r2SCAN+rVV10 run on Rb2WO4 [C2/m, #12] finished: magnetization M = 0.00 μB per atom
r2SCAN run on Zr2CO [C2/c] finished: magnetization M = 0.00 μB per atom
r2SCAN run on Sb3SiSe6 [R3, #146] finished: magnetization M = 0.00 μB per atom
r2SCAN run on Bi2MnScO6 [P-1] finished: magnetization M = 0.00 μB per atom
r2SCAN+U run on NbV3O8 [Cmmm, #65] finished: magnetization M = 0.33 μB per atom
optB86b-vdW run on RhIr2Te6 [C2/m, #12] finished: magnetization M = 0.00 μB per atom
r2SCAN+rVV10 run on AgBiOS [P4/nmm, #129] finished: magnetization M = 0.00 μB per atom
r2SCAN+rVV10 run on KSn2Se3 [P-3m1, #164] finished: magnetization M = 0.00 μB per atom
r2SCAN run on CaScBi [I4/mmm, #139] (remark: the magnetic order is undecided) finished: magnetization M = 0.26 μB per atom
r2SCAN run on PbPtTe [P213, #198] finished: magnetization M = 0.00 μB per atom
r2SCAN run on MgRh6P4 [P-6m2, #187] finished: magnetization M = 0.00 μB per atom
r2SCAN run on La4Mg3Sn [R-3m, #166] finished: magnetization M = 0.00 μB per atom